Calculated properties

## RbOs(PO4)2 in C2/m
r2SCAN meta-GGA results
energy of formation: -2.01 eV/atom